MACE-MPA-0 (machine-learned potential) run on ScMoB2 in Amm2, neutral Mo monovacancy, 28-atom cell, chemical potentials of the pure elements finished: formation energy = 2.75 eV
PBEsol run on Ta4Rh5In (1 1 0) in P4/mmm, film 8.1 angstroms in thickness finished: surface energy = 2.55 J/m²
sX-LDA run on In4Ga3P6As in Imm2, neutral In vacancy (site 2 of 4), 28-atom cell (remark: doubtful: the moment doesn't fit the electron count, so bands are partly filled on this k-mesh) finished: computed widest gap near the Fermi level = 0.701 eV, computed gap between filled and empty levels = 0.000 eV, net spin moment of the cell = 0.700 μB, largest spin moment on one atom = 0.069 μB
vdW-DF-cx run on BaCa3Pd in Pm-3m, neutral B at an interstitial site, 40-atom cell, chemical potentials of the pure elements (remark: doubtful: it includes the strain energy of another functional's geometry) finished: formation energy = 1.37 eV
LDA run on ε-Ag3Sn finished: density of states within about 0.2 eV of the Fermi level = 0.264 states/eV per atom
PBEsol run on HfZrTa2Si2, film with its surfaces parallel to the (100) planes, ~8 Å thick, outermost Ta replaced by Ti finished: density of states within about 0.2 eV of the Fermi level = 1.042 states/eV per atom
r2SCAN run on V3B2 in P4/mbm finished: density of states within about 0.2 eV of the Fermi level = 0.331 states/eV per atom
mBEEF run on calcium stannate (CaSnO3) in Cmcm, (1 1 0) surface plane, film 12.0 angstroms in thickness finished: electron affinity = 3.77 eV
PBEsol run on Mg2SeTe in Cm, Cu at the Mg position (site 4 of 4), substituted fraction x = 1/16 (remark: doubtful: it relaxed to a cell whose proportions differ from the given one's by over 8%) finished: net spin moment of the cell = 1 μB, largest spin moment on one atom = 0.277 μB
r2SCAN run on Ca2Pt7GaSi3 in I-4m2, As at the Si position (5-fold site), substituted fraction x = 1/6 finished: lattice constant a = 4.030 Å, lattice constant c = 27.66 Å, mean distance from the doped site to its 5 nearest neighbours = 2.473 Å, change in volume per atom = 0.744 %
r2SCAN run on In3Ga2P4As in Cm, Pb at the Ga position (site 2 of 2), substituted fraction x = 1/6 (remark: doubtful) finished: substitution energy = 1.77 eV
r2SCAN run on Cd3Hg2STe4 in P1 finished: formation energy = -0.44 eV per atom